TASK gives a (110) film of Ta3MnRu2 (about 9 Å thick) a work function φ of 4.39 eV. HSE gives Cu2Sc3(101) surface in P4/mmm, #123 (film thickness 12.6 Å) a work function φ of 3.62 eV. GGA-PBEsol gives the (010) surface of Nb3WMo2 in Cm (6.4 Å film) a work function φ of 4.19 eV. GGA-PBEsol gives TiSi2-type Al2Ru(010) surface (film thickness 8.0 Å) (remark: doubtful) a work function φ of 4.81 eV. r2SCAN+SOC predicts that the (110) surface of La2AsTe in P4/mmm (6.3 Å film) has a work function φ of 2.95 eV. HSE predicts that AgIn2Ni(010) surface in Imm2, #44 (film thickness 6.5 Å) (remark: doubtful: the cell's symmetry or starting geometry may have kept it from a lower structure) has a work function φ of 4.18 eV. r²SCAN predicts that the (10-11) surface of Nb2Mo3 in R-3m (11.2 Å film) has a work function φ of 3.36 eV. DFT-LDA predicts that the (110) surface of Y3Ru2Au in P4/mmm (7.2 Å film) has a work function φ of 3.45 eV. vdW-DF-C09 gives the (010) surface of Zr2TiN in Immm (6.1 Å film) a work function φ of 2.77 eV. GGA-PBEsol predicts that Ag2AuIn2Pd2(100) surface in C2/m, #12 (film thickness 9.1 Å) has a work function φ of 4.26 eV. HSE12 gives the (11-20) surface of Mo4C3 in R3m (6.0 Å film) a work function φ of 4.27 eV. r2SCAN+SOC gives the (100) surface of WRh2Cu in I4/mmm (9.6 Å film) a work function φ of 4.87 eV. optPBE-vdW predicts that CoCrMn2(110) surface in P4/mmm, #123 (film thickness 6.0 Å) (remark: doubtful) has a work function φ of 4.94 eV. GGA-PBEsol gives a (11-20)-cut slab of AuIn2Ni (thickness ≈ 8 Å, Sn substituted for the outermost In) a work function φ of 4.50 eV. vdW-DF-C09 predicts that CoIn2NiSb2(11-20) surface in R3m, #160 (film thickness 8.7 Å) has a work function φ of 4.38 eV. DFT-LDA predicts that AsPdRu(110) surface in F-43m, #216 (film thickness 6.1 Å) has a work function φ of 5.13 eV. r2SCAN+SOC gives Al3Pt2Sr2(100) surface in C2/m, #12 (film thickness 14.6 Å) a work function φ of 3.01 eV. DFT-LDA predicts that the (100) surface of LaNiAgSi2 in P4/nmm (6.3 Å film) has a work function φ of 4.13 eV. r²SCAN predicts that the (100) surface of MnFeSi2 in P21 (4.4 Å film) (remark: doubtful) has a work function φ of 4.30 eV. rev-vdW-DF2 predicts that a free-standing 2D crystal of AsNi2Se2 in P63/mmc, #194 (1-layer-thick film) has a work function φ of 5.37 eV. HSE12s gives Bi4PdRh(101) surface in P4/mmm, #123 (film thickness 7.7 Å) a work function φ of 4.28 eV. r²SCAN predicts that Al2B2Fe3(100) surface in Cmmm, #65 (film thickness 7.2 Å) (remark: doubtful) has a work function φ of 4.26 eV. BEEF-vdW predicts that BaCuIrRh(11-20) surface in R3m, #160 (film thickness 8.7 Å) has a work function φ of 3.87 eV. GGA-PBEsol gives AsMgPt(110) surface in F-43m, #216 (film thickness 10.7 Å) a work function φ of 4.31 eV. DFT-LDA gives LiN2U(001) surface in I41/amd, #141 (film thickness 5.5 Å) a work function φ of 2.16 eV. DFT-LDA predicts that rock-salt ScSe(110) surface in Fm-3m, #225 (film thickness 15.3 Å) has a work function φ of 3.41 eV. HISS+SOC gives Co2Ga2Ge(10-10) surface in P-3m1, #164 (film thickness 10.2 Å) (remark: doubtful: the cells may be in different spin or electronic states, so their differences needn't come from the stated change) a work function φ of 4.39 eV. GGA-PBEsol predicts that the (0001) surface of Ni2ZnAl2 in P-3m1 (9.7 Å film) has a work function φ of 4.34 eV. BEEF-vdW gives CuGa2LaPt4(11-20) surface in R-3m, #166 (film thickness 4.2 Å) a work function φ of 4.71 eV. GGA-PBEsol gives a (001)-cut slab of IrScTi (~8 Å thick, indexed on the ordered crystal's axes, outermost Sc replaced by Zr) a work function φ of 3.45 eV. GGA-PBEsol gives Ir8Pd(001) surface in I4/mmm, #139 (film thickness 7.7 Å) a work function φ of 5.63 eV. HSE gives the (010) surface of ScRh6Ga5 in Cmmm (6.4 Å film) a work function φ of 4.67 eV.